{"compound": "pair of neutral Cl and Mn atoms in vacuum", "system": "lowest electronic state found, relative to the separate atoms", "method": "scalar-relativistic r2SCAN", "remark": "not checked against measurements", "interatomic potential at 1.8 Å [eV]": -2.156, "interatomic potential at 2 Å [eV]": -3.742}
{"compound": "clean (100) surface of TiN", "system": "reaction [C4H12NSi]* + Hf(NMe2)4 → NMe2* + [C4H12NSi]Hf(NMe2)3* (Hf(NMe2)4 = tetrakis(dimethylamido)hafnium) at a full inhibitor layer of bis(dimethylamino)dimethylsilane (bound by SiMe2(NMe2)2 → SiC4H12N* + C2H6N*; 1.1 per nm²), 1.78 nm² cell", "method": "rev-vdW-DF2//r2SCAN+rVV10", "remark": "not checked against measurements; a higher saddle may lie on the way; an unconfirmed saddle; other bonds change too", "TS energy relative to separated reactants [eV]": 2.00, "barrier height measured from the adsorbed state [eV]": 2.68}
{"compound": "wurtzite GaN", "space_group": "P63mc", "system": "interstitial Rh, net spin 1 μB at charge 0 and 0 μB at charge -1, in a metastable form at charge 0", "method": "DD-r2SCAN + one-dimensional multiphonon theory with HSE06 coupling", "remark": "other routes probably dominate; such values missed their lab check badly, and real capture can be far faster", "σ_n (direct multiphonon, 300 K, q = 0) [cm²]": 3.1e-18}
{"compound": "alpha-quartz SiO2", "system": "Zr-for-Si substitution (Zr_Si), charge -1, spin 1/2, about C2 symmetry, nucleus: Zr with 4 O at 2.00 to 2.02 Å, part of the defect and with the most spin", "method": "r2SCAN on HSE06 geometries", "remark": "hardly checked against measurements for such a metal; a lower, rearranged state exists; the orbital term is left out, and may be large; the isotropic part lacks core polarization; in a test radical the isotropic part was over 25% off the all-electron value", "axial hyperfine parameter b of ⁹¹Zr (defined by A∥ = a + 2b) [MHz]": -3.49}
{"compound": "InGaZnO4 (amorphous, quench rate = 270 K/ps)", "system": "O atom (bonded to 1 Ga and 2 Zn; 2.50 Å from the defect) at interstitial H (charge +1; as a hydroxyl; nearest metals Zn at 2.6 Å, In at 2.6 Å, In at 2.7 Å, Ga at 3.4 Å and Ga at 3.4 Å)", "method": "HSE06 on r2SCAN geometries", "remark": "such values missed their lab check; a learned potential made the glass", "C_Q(¹⁷O) [MHz]": 5.30}
{"compound": "Mo_S point defect in suspended monolayer 2H-WS2", "method": "r2SCAN+rVV10", "remark": "a lower bound, as the guest's own compounds aren't counted; not checked against measurements", "ΔE_f, neutral charge state, W-rich, Mo supplied by bcc Mo [eV]": 4.28, "ΔE_f, neutral charge state, S-rich, Mo supplied by bcc Mo [eV]": 5.56}
{"compound": "pair of neutral Sr and Hf atoms in vacuum", "system": "lowest electronic state found, classical scattering by the repulsive part of the potential, by centre-of-mass energy", "method": "scalar-relativistic LDA", "remark": "not checked against measurements", "momentum-transfer cross section at 100 eV [Å²]": 5.03, "momentum-transfer cross section at 300 eV [Å²]": 3.21, "momentum-transfer cross section at 1000 eV [Å²]": 1.81, "momentum-transfer cross section at 3000 eV [Å²]": 1.00}
{"compound": "diamond cubic Si", "space_group": "Fd-3m", "system": "Ge–N defect pair (Ge_Si–N_Si), charge 0, C3v symmetry, local vibrational mode: the only one, 2-fold degenerate", "method": "HSE06 at r2SCAN's lattice", "ω_harm (64-site cell, 1 k-point) [cm^-1]": 669}